DFT results

| crystal | space group | system | method | e²qQ/h of ²⁷Al [MHz] | ∫(ρ↑ − ρ↓) dV over the atom's Voronoi cell [electrons] |
|---|---|---|---|---|---|
| wurtzite aluminum nitride | No. 186 | (B_{Al} + Li_{Al}) complex, charge -1, spin 1/2, about C1 symmetry, nucleus: Al with 4 N at 1.88 to 1.93 Å, 4.31 Å from the atom with the most spin | DD-PBE0 on HSE06 geometries | 2.89 | 0.010 |